Simulation summary

Compound & Symmetry & Method & Result \\
\hline
LaAgOTe & No. 129 & DFT (r2SCAN) & 1D u_rms(Ag) at 0 K 0.050 Å; 1D u_rms(La) at 0 K 0.034 Å; 1D u_rms(O) at 0 K 0.059 Å; 1D u_rms(Te) at 0 K 0.039 Å \\
SrCa3Te4 & No. 65 & r²SCAN+rVV10 & 1D u_rms(Sr) at 0 K 0.044 Å; 1D u_rms(Ca) at 0 K 0.055 Å; 1D u_rms(Te) at 0 K 0.040 Å \\
BaInP & No. 62 & r²SCAN+rVV10 & 1D u_rms(Ba) at 0 K 0.040 Å; 1D u_rms(In) at 0 K 0.040 Å; 1D u_rms(P) at 0 K 0.056 Å \\
NaErCl4 & P2/c & r²SCAN+rVV10 & 1D u_rms(Na) at 0 K 0.075 Å; 1D u_rms(Er) at 0 K 0.040 Å; 1D u_rms(Cl) at 0 K 0.066 Å \\
Ba2Cu2ZrSe5 & No. 12 & r²SCAN+rVV10 & 1D u_rms(Ba) at 0 K 0.041 Å; 1D u_rms(Cu) at 0 K 0.052 Å; 1D u_rms(Zr) at 0 K 0.043 Å; 1D u_rms(Se) at 0 K 0.043 Å \\
MgNiGeO4 & No. 74 & r²SCAN+U & 1D u_rms(Mg) at 0 K 0.047 Å; 1D u_rms(Ni) at 0 K 0.037 Å; 1D u_rms(Ge) at 0 K 0.033 Å; 1D u_rms(O) at 0 K 0.051 Å \\
Y3Ga3Cr2O12 & No. 230 & r²SCAN+U & 1D u_rms(Y) at 0 K 0.035 Å; 1D u_rms(Ga) at 0 K 0.035 Å; 1D u_rms(Cr) at 0 K 0.035 Å; 1D u_rms(O) at 0 K 0.052 Å \\
zinc-blende ZnTe & - & r²SCAN+rVV10 & 1D u_rms(Zn) at 0 K 0.050 Å; 1D u_rms(Te) at 0 K 0.039 Å \\
KV2SbO8 & No. 62 & DFT (r2SCAN) & 1D u_rms(K) at 0 K 0.069 Å; 1D u_rms(V) at 0 K 0.039 Å; 1D u_rms(Sb) at 0 K 0.032 Å; 1D u_rms(O) at 0 K 0.065 Å \\
CuScS2 & No. 12 & DFT (r2SCAN) & 1D u_rms(Cu) at 0 K 0.051 Å; 1D u_rms(Sc) at 0 K 0.047 Å; 1D u_rms(S) at 0 K 0.049 Å \\
LaSnF7 & No. 14 & DFT (r2SCAN) & 1D u_rms(La) at 0 K 0.034 Å; 1D u_rms(Sn) at 0 K 0.034 Å; 1D u_rms(F) at 0 K 0.070 Å \\
Sc2MgGa2 & No. 127 & DFT (r2SCAN) & 1D u_rms(Sc) at 0 K 0.049 Å; 1D u_rms(Mg) at 0 K 0.060 Å; 1D u_rms(Ga) at 0 K 0.043 Å \\
WCl4 & No. 2 & r²SCAN+U+rVV10 & 1D u_rms(W) at 0 K 0.036 Å; 1D u_rms(Cl) at 0 K 0.060 Å \\
BaCl2·2H2O & P21/c & DFT (r2SCAN) & 1D u_rms(Ba) at 0 K 0.044 Å; 1D u_rms(O) at 0 K 0.076 Å; 1D u_rms(H) at 0 K 0.150 Å; 1D u_rms(Cl) at 0 K 0.065 Å \\
CsFe3(SeO3)2F6 & No. 164 & r²SCAN+U & 1D u_rms(Cs) at 0 K 0.049 Å; 1D u_rms(Fe) at 0 K 0.040 Å; 1D u_rms(Se) at 0 K 0.040 Å; 1D u_rms(O) at 0 K 0.063 Å; 1D u_rms(F) at 0 K 0.070 Å \\
NbNiGe & No. 62 & DFT (r2SCAN) & 1D u_rms(Nb) at 0 K 0.035 Å; 1D u_rms(Ni) at 0 K 0.042 Å; 1D u_rms(Ge) at 0 K 0.037 Å \\
perovskite NdCrO3 & - & r²SCAN+U & 1D u_rms(Nd) at 0 K 0.032 Å; 1D u_rms(Cr) at 0 K 0.034 Å; 1D u_rms(O) at 0 K 0.054 Å \\
M-YNbO4 & - & DFT (r2SCAN) & 1D u_rms(Y) at 0 K 0.035 Å; 1D u_rms(Nb) at 0 K 0.033 Å; 1D u_rms(O) at 0 K 0.056 Å \\
La3CuGeS7 & No. 173 & DFT (r2SCAN) & 1D u_rms(La) at 0 K 0.036 Å; 1D u_rms(Cu) at 0 K 0.050 Å; 1D u_rms(Ge) at 0 K 0.040 Å; 1D u_rms(S) at 0 K 0.052 Å \\
CaSc2O4 & No. 227 & DFT (r2SCAN) & 1D u_rms(Ca) at 0 K 0.045 Å; 1D u_rms(Sc) at 0 K 0.041 Å; 1D u_rms(O) at 0 K 0.055 Å \\
LaMg3Sb3 & R-3 & r²SCAN+rVV10 & 1D u_rms(La) at 0 K 0.038 Å; 1D u_rms(Mg) at 0 K 0.061 Å; 1D u_rms(Sb) at 0 K 0.040 Å \\
t-Na3SbS4 & - & DFT (r2SCAN) & 1D u_rms(Na) at 0 K 0.086 Å; 1D u_rms(Sb) at 0 K 0.041 Å; 1D u_rms(S) at 0 K 0.063 Å \\
Mg2GeO4 & No. 62 & DFT (r2SCAN) & 1D u_rms(Mg) at 0 K 0.050 Å; 1D u_rms(Ge) at 0 K 0.035 Å; 1D u_rms(O) at 0 K 0.053 Å \\
BaSrAg2S2F2 & No. 99 & DFT (r2SCAN) & 1D u_rms(Ag) at 0 K 0.052 Å; 1D u_rms(Ba) at 0 K 0.038 Å; 1D u_rms(Sr) at 0 K 0.043 Å; 1D u_rms(S) at 0 K 0.055 Å; 1D u_rms(F) at 0 K 0.064 Å \\